compound	space group	system	method	result
Nb14 Pt1 Sn1	Cmmm, No. 65	-	r2SCAN	ΔE$_f$ -0.13 eV atom⁻¹
Ga3 Sc2 Sn3	Pmmm, No. 47	-	r2SCAN	⟨V$_{Bader}$⟩(Sc) 12.5 Å3; ⟨V$_{Bader}$⟩(Ga) 21.1 Å3; ⟨V$_{Bader}$⟩(Sn) 26.0 Å3
In2 Se5 Sn2	C2/m, No. 12	-	r²SCAN+rVV10	volume per atom 30.4 Å³ per atom
Cu1 Rh4 Ta3	Pmma, No. 51	-	r2SCAN	electric field gradient V$_{zz}$ at Cu -1.57 ×10²¹ V/m²; (V$_{xx}$ − V$_{yy}$)/V$_{zz}$ at the Cu site 0.20; absolute value of the nuclear quadrupole coupling constant of copper 8.37 MHz; highest-frequency Cu NQR line 4.21 MHz
Mn3 Sb1 Te3	P6$_3$/m, No. 176	-	r²SCAN+rVV10	average QTAIM charge of Mn 0.84 e; average QTAIM charge of Sb -0.42 e; average QTAIM charge of Te -0.70 e
Fe2 Ga1 Si1	P4/mmm, No. 123	-	r2SCAN	net magnetization 0.07 μB per atom
Am2 O7 Sc1 Ta1	Imma, No. 74	-	r2SCAN	N$_V$ (300 K) 3.9e+19 cm^-3; energy offset ΔE to the next same-spin valence band 0.10 eV; splitting between the highest spin-up and highest spin-down valence states 2.17 eV
Co1 Ir1 Ni4	P$\bar{1}$, No. 2	Mössbauer hyperfine parameters of 193Ir	r2SCAN	iridium isomer shift referenced to metallic iridium 0.90 mm/s